First-principles data

Calculations on the (201̄) Ga₂AgTe₃I surface (#8) with r2SCAN meta-GGA (remark: may be polar) yield a surface energy γ of 0.29 J/m².
Calculations on the (114) WTiP₂ surface (#44) with r2SCAN meta-GGA yield a surface energy γ of 2.34 J/m².